Computed values

Q: What does r2SCAN+rVV10 give for cubic Ca<sub>3</sub>PI<sub>3</sub> (#214) (at 300 K)?
A: The median mean free path of heat carriers is 39 nm, the median group velocity v<sub>g</sub> of the heat carriers is 1.8 km/s and the thermal-conductivity-weighted median phonon lifetime is 27 ps.

Task: estimate the r2SCAN with HSE06 band edges result for Mn on Hf's site in monoclinic HfO2 (P21/c) (in the growth that favours it most).
Answer: E<sub>form</sub> at the VBM (q = +3) 0.69 eV

Q: What does r2SCAN meta-GGA give for tetragonal MgTi<sub>5</sub>Mn<sub>4</sub> (#123)?
A: The elastic constant C<sub>44</sub> is 56.9 GPa.

Q: What does r2SCAN meta-GGA give for tetragonal Ca<sub>2</sub>LaAu<sub>2</sub> (#127)?
A: The electric field gradient V<sub>zz</sub> at Au is 16.3 ×10²¹ V/m², the Au-site field-gradient asymmetry parameter is 0.53, the Au quadrupolar coupling constant C<sub>Q</sub> (absolute value) is 215 MHz and the highest zero-field quadrupole resonance frequency of the Au nuclei is 112 MHz.

Q: What does r2SCAN meta-GGA give for tetragonal Ta<sub>6</sub>MoIr (#139)?
A: The electric field gradient V<sub>zz</sub> at Ir is 2.56 ×10²¹ V/m² and the Ir-site field-gradient asymmetry parameter is 0.00.

Task: estimate the r2SCAN+rVV10 result for tetragonal Rb<sub>2</sub>CaH<sub>4</sub> (001) with a tetragonal NbAs (001) overlayer (remark: this method failed a lab check: work of separation).
Answer: ideal work of separation (W<sub>sep</sub>) 0.27 J/m2

Q: What does r2SCAN with HSE06 band edges give for a substitutional iron impurity at the yttrium site in X1-Y<sub>2</sub>SiO<sub>5</sub> (site 4e at 0.03 0.13 0.23, in the growth that favours it most)?
A: The E<sub>form</sub> at the VBM (q = +3) is -1.35 eV, the E<sub>form</sub> at the VBM (q = +2) is -1.20 eV, the E<sub>form</sub> at the VBM (q = +1) is -0.20 eV and the E<sub>form</sub> at the VBM (q = 0) is 0.97 eV.

Q: What does r2SCAN meta-GGA give for monoclinic Pr<sub>3</sub>AsS<sub>5</sub>Cl<sub>2</sub> (#9)?
A: The root-mean-square displacement of sulfur atoms along a at 298 K is 0.097 Å, the RMS atomic displacement (S, b axis, 298 K) is 0.100 Å, the root mean square atomic displacement (S, ∥ c, 298 K) is 0.100 Å, the root-mean-square displacement of chlorine atoms along a at 298 K is 0.153 Å, the RMS atomic displacement (Cl, b axis, 298 K) is 0.127 Å and the root mean square atomic displacement (Cl, ∥ c, 298 K) is 0.125 Å.

Task: estimate the r2SCAN meta-GGA result for monoclinic LiMn<sub>3</sub>S<sub>6</sub> (#12).
Answer: Li-site field-gradient asymmetry parameter 0.05

Task: estimate the r2SCAN meta-GGA result for Ca2Au2Sn (C2/c).
Answer: electric field gradient V<sub>zz</sub> at Au 38.3 ×10²¹ V/m² and Au-site field-gradient asymmetry parameter 0.25

Task: estimate the r2SCAN meta-GGA result for Ti4AuGaN2 (P-6m2).
Answer: electric field gradient V<sub>zz</sub> at Au -36.5 ×10²¹ V/m², Au-site field-gradient asymmetry parameter 0.00, Au quadrupolar coupling constant C<sub>Q</sub> (absolute value) 483 MHz and highest zero-field quadrupole resonance frequency of the Au nuclei 242 MHz

Q: What does r2SCAN meta-GGA give for the 197Au Mössbauer spectrum of La2AgAu2 (P4/mbm)?
A: The gold quadrupole splitting Δ is 2.03 mm/s, the electric field gradient V<sub>zz</sub> at Au is 19.1 ×10²¹ V/m² and the Au-site field-gradient asymmetry parameter is 0.07.